rhombohedral CaSrNF in R3m, S-for-F substitution, 1 of 13 replaced by DFT (PBEsol) → total magnetic moment per cell 1 μ_B, largest local spin magnetic moment μ_spin 0.083 μ_B
trigonal AlMnTlF6 in P312, neutral interstitial H, 27-atom host supercell by DFT (r2SCAN) → total magnetic moment per cell 14 μ_B, largest local spin magnetic moment μ_spin 4.439 μ_B
triclinic Fe2MgP2O8 in P1, neutral Mg interstitial, 26-atom host supercell by TASK → total magnetic moment per cell 14 μ_B, largest local spin magnetic moment μ_spin 3.688 μ_B
orthorhombic LaGaO3 in Pnma, Co substituting for Ga, 1 in 8 by DFT (PBEsol) (remark: doubtful: two programs disagree under PBEsol) → total magnetic moment per cell 4 μ_B, largest local spin magnetic moment μ_spin 2.874 μ_B
trigonal GaIn2PSb2 in P3m1, neutral Ga antisite on the P site, 24-atom host supercell by DFT (PBEsol) (remark: doubtful: the moment doesn't fit the electron count, so bands are partly filled on this k-mesh) → total magnetic moment per cell 0.615 μ_B, largest local spin magnetic moment μ_spin 0.058 μ_B
rhombohedral RbCl in R3m, Ba-for-Rb substitution (site 1 of 2), 1 of 14 replaced by DFT (PBEsol) (remark: doubtful: the moment doesn't fit the electron count, so bands are partly filled on this k-mesh) → total magnetic moment per cell 0.749 μ_B, largest local spin magnetic moment μ_spin 0.013 μ_B
triclinic SnLiBr3 in P-1, Se-for-Br substitution (next to 1 Li), 1 of 18 replaced by DFT (r2SCAN) → total magnetic moment per cell 1 μ_B, largest local spin magnetic moment μ_spin 0.250 μ_B
tetragonal Al6PAs5 in P-4m2, neutral vacancy on the As sublattice (site 1 of 3), 48-atom host supercell by revTPSS (remark: doubtful) → total magnetic moment per cell 1 μ_B